{"compound": "NbW₃S₆Se₂", "space_group": "Imm2, No. 44", "system": "Va_W[0] (next to 3 S and 3 Se), cell size N_atoms = 24", "method": "r2SCAN+D3(BJ)", "average outward displacement of the defect's nearest neighbors [Å]": 0.042, "max. displacement of host atoms [Å]": 0.418}
{"compound": "Y₂PdCuAl₄(0 1 0) surface", "space_group": "Amm2, No. 38", "system": "10.6 Å thin film", "method": "AM05", "vacuum work function [eV]": 3.6}
{"compound": "SrRhGe2Si", "space_group": "I4mm", "system": "neutral Si-on-Ge antisite, 25-atom cell, from the pure elements", "method": "r²SCAN", "defect formation enthalpy ΔHf [eV]": 0.0}
{"compound": "Hf₂PdSi₂(1 0 0) surface", "space_group": "C2/m, No. 12", "system": "8.9 Å thin film", "method": "PET-OMat-S (machine-learned potential)", "E_surf [J/m^2]": 1.9}